Simulation summary

## TiNb4Mo5 [P4/mmm], (101) surface, 12.5 Å film
HISS results
remark: doubtful: it includes the strain energy of another functional's geometry
surface energy σ: 2.98 J m⁻²

## Pd₅Cu₄ [I4/mmm], Oᵢ (q = 0) center, 27-atom supercell
r2SCAN+D3(BJ)-ATM results
N(E) within ~0.4 eV of E_F: 0.863 states/eV per atom

## NaLiInGaS₄ [C2]
r2SCAN meta-GGA results
atomic volume: 23.3 A^3/atom

## MgTe(1 0 0) slab [P4₂/mnm], film thickness 11.6 Å
r2SCAN meta-GGA results
surface energy σ: 0.23 J m⁻²

## Nb₅Te₄(1 1 0) slab [I4/m], film thickness 21.8 Å
HSEsol results
remark: doubtful: it includes the strain energy of another functional's geometry
surface energy σ: 0.47 J m⁻²

## Au4Cu3In [C2/m], neutral Cu-on-In antisite, 32-atom cell
HSE06 hybrid DFT results
N(E) within ~0.4 eV of E_F: 0.258 states/eV per atom

## Mg₃MoN₃(0 0 1) slab [Cmcm], film thickness 4.4 Å
r2SCAN meta-GGA results
VBM depth below vacuum: 2.97 eV

## Ru2Co3Ni2 [Cm], (010) surface, 8.9 Å film
MACE-MPA-0 (machine-learned potential) results
surface energy σ: 2.54 J m⁻²

## Ga8PAs7 [I-42m], Pb substituting for Ga (next to 3 As and 1 P), 1 in 16
HSE06 hybrid DFT results
calculated largest E_g near the Fermi energy: 0.659 eV
calculated energy gap between occupied and unoccupied states: 0.000 eV

## BaAu₂GaSi(1 0 0) slab [P4/nmm], film thickness 9.1 Å
HSE06 hybrid DFT results
calculated E_gap: 0.00 eV

## Mg₅Sc₄ [I4/mmm]
PET-OMAD-S (machine-learned potential) results
heat of formation: -0.02 eV/atom

## Cs3VO2S2 [Imm2], (100) surface, 13.0 Å film
r2SCAN meta-GGA results
remark: doubtful: the cells may differ in a second way, such as a distortion that only some of them made, so their differences needn't come from the stated change
surface energy σ: 0.00 J m⁻²